At the r²SCAN level, MgIn2Ru3Co6C3 in C2/m (remark: doubtful: it includes the strain energy of another functional's geometry) shows a ΔH_mix relative to MgRuCo₂C (P4/mmm) and InRuCo₂C (P4/mmm) of -8.762 meV per atom.